## Ga3AlN2As2 (space group P1)
WC results
remark: doubtful: the average over energy may be far from the value at the Fermi level itself, and can even change the other way
density of states within about 0.4 eV of the Fermi energy: 0.094 states/eV per atom

## LaY₂InO (space group P4/mmm), neutral vacant O site (VO), calculated in a cell of 30 atoms
DFT (r2SCAN) results
density of states within about 0.4 eV of the Fermi energy: 0.670 states/eV per atom

## TiRu₅Al₄ (space group P4/mmm)
DFT (r2SCAN) results
density of states within about 0.4 eV of the Fermi energy: 0.635 states/eV per atom

## LaZnSi (space group F222)
DFT (r2SCAN) results
density of states within about 0.4 eV of the Fermi energy: 0.511 states/eV per atom
isotropic shear modulus μ (Hill approximation): 58.50 GPa
E_Hill: 140.7 GPa
c11: 142.2 GPa
c12: 48.38 GPa
c13: 37.73 GPa

## NbW₃S₈ (space group Pm), Cl atom occupying a S lattice site (ClS) (site 7 of 8), 1/32 substitution
DFT (r2SCAN) results
density of states within about 0.4 eV of the Fermi energy: 0.216 states/eV per atom

## Co₂Al₂Si (space group P3̄m1), In atom occupying an Al lattice site (InAl), 1/12 substitution
mBEEF results
density of states within about 0.4 eV of the Fermi energy: 0.577 states/eV per atom

## Fe₂Pt₃Al (space group Cmmm)
hybrid DFT (HSE06) results
density of states within about 0.4 eV of the Fermi energy: 0.255 states/eV per atom
spin polarization P close to the Fermi level: -30.40 %
largest local spin magnetic moment μ_spin: 3.470 μB

## Fe₂AlGe (space group Pm3̄m), As atom occupying a Ge lattice site (AsGe) (site 1 of 2), 1/8 substitution
DFT-PBEsol results
density of states within about 0.4 eV of the Fermi energy: 0.861 states/eV per atom

## TiNbMoGa (space group P4mm), Pb atom occupying a Ga lattice site (PbGa), 1/8 substitution
OFR2 results
density of states within about 0.4 eV of the Fermi energy: 0.528 states/eV per atom

## Sr₂Cu₆As₅ (space group I4/mmm), neutral vacant Cu site (VCu) (4-fold site), calculated in a cell of 26 atoms
HSEsol results
density of states within about 0.4 eV of the Fermi energy: 0.209 states/eV per atom

## Ru₆Pt (space group C2/m), neutral vacant Pt site (VPt), calculated in a cell of 35 atoms
HSEsol results
density of states within about 0.4 eV of the Fermi energy: 0.822 states/eV per atom

## HfNb₄MoN₆ (space group R3), C atom occupying a N lattice site (CN) (site 1 of 2), C doping level: 8.33%
DFT-PBEsol results
density of states within about 0.4 eV of the Fermi energy: 0.259 states/eV per atom

## Co2ZrSi2 (space group I4/mmm)
DFT (LDA) results
density of states within about 0.4 eV of the Fermi energy: 0.554 states/eV per atom

## V6SnGe (space group Pm-3)
rMGGAC results
density of states within about 0.4 eV of the Fermi energy: 1.242 states/eV per atom

## Sr₂Pd₃CuSb₄ (space group P4̄m2)
hybrid DFT (HSE06) results
density of states within about 0.4 eV of the Fermi energy: 0.329 states/eV per atom

## Ni₃InSn₂ (space group P6/mmm), neutral vacant In site (VIn), calculated in a cell of 36 atoms
hybrid DFT (HSE06) results
density of states within about 0.4 eV of the Fermi energy: 0.352 states/eV per atom

## W₂ReO₉ (space group Cmmm), Ta atom occupying a W lattice site (TaW), 1/4 substitution
optB88-vdW results
density of states within about 0.4 eV of the Fermi energy: 0.079 states/eV per atom

## TaRh₇ (space group Fm3̄m), Ir atom occupying a Rh lattice site (IrRh) (next to 12 Rh), 1/28 substitution
OFR2 results
density of states within about 0.4 eV of the Fermi energy: 1.022 states/eV per atom

## Rh3Cu4Ni (space group Cmmm)
DFT-PBEsol results
density of states within about 0.4 eV of the Fermi energy: 1.423 states/eV per atom
spin polarization P close to the Fermi level: -13.98 %
largest local spin magnetic moment μ_spin: 0.353 μB
mixing energy relative to Rh₃Ni₅ and Rh₃Cu₅ in the Cmmm structure: 38.72 meV per atom

## B19 TiPd (space group Pmma), Pt substituting for Pd, 1 in 16
DFT (r2SCAN) results
density of states within about 0.4 eV of the Fermi energy: 1.061 states/eV per atom

## Pt₇Cu (space group Fm3̄m), Zr atom occupying a Cu lattice site (ZrCu), 1/4 substitution
hybrid DFT (HSE06) results
remark: doubtful
density of states within about 0.4 eV of the Fermi energy: 0.826 states/eV per atom

## Mg3Au2In (space group Pmc21)
hybrid DFT (HSE06) results
density of states within about 0.4 eV of the Fermi energy: 0.257 states/eV per atom

## La₂InBi₅ (space group Cmmm), Hg atom occupying an In lattice site (HgIn), 1/4 substitution
r2SCAN+SOC results
density of states within about 0.4 eV of the Fermi energy: 0.611 states/eV per atom

## MgCe₂Si₂ (space group P4/mbm), Li atom occupying a Mg lattice site (LiMg), 1/6 substitution
DFT-PBEsol results
density of states within about 0.4 eV of the Fermi energy: 3.363 states/eV per atom
net magnetic moment of the simulation cell (spin only): 6.231 μB
largest local spin magnetic moment μ_spin: 0.483 μB

## Ca2Cu4Ga3Si (space group P-4m2)
WC results
density of states within about 0.4 eV of the Fermi energy: 0.403 states/eV per atom

## Pt₂Sn (space group I4/mmm), Ni atom occupying a Pt lattice site (NiPt), 1/16 substitution
DFT-PBEsol results
density of states within about 0.4 eV of the Fermi energy: 0.388 states/eV per atom

## Ti₃Ni₁₃ (space group P6̄m2), vanadium atom occupying a Ti lattice site (site 1 of 2), V doping level: 16.7%
DFT-PBEsol results
remark: doubtful
density of states within about 0.4 eV of the Fermi energy: 1.067 states/eV per atom
net magnetic moment of the simulation cell (spin only): 3.799 μB
largest local spin magnetic moment μ_spin: 0.560 μB

## TaPtS₂Se₂ (space group P3m1), neutral vacant Se site (VSe) (next to 3 Pt), calculated in a cell of 24 atoms
r2SCAN+rVV10 results
density of states within about 0.4 eV of the Fermi energy: 0.369 states/eV per atom

## Hf₃TiN₂ (space group Amm2), neutral vacant Hf site (VHf) (site 1 of 2), calculated in a cell of 24 atoms
DFT-PBEsol results
density of states within about 0.4 eV of the Fermi energy: 0.561 states/eV per atom

## MoAl₅ (space group R3̄c)
OFR2 results
density of states within about 0.4 eV of the Fermi energy: 0.269 states/eV per atom

## Mg₂RhAu₄ (space group I4/mmm)
DFT (r2SCAN) results
density of states within about 0.4 eV of the Fermi energy: 0.365 states/eV per atom

## MgSc₃O (space group Pm3̄m), neutral vacant O site (VO), calculated in a cell of 40 atoms
hybrid DFT (HSE06) results
density of states within about 0.4 eV of the Fermi energy: 0.534 states/eV per atom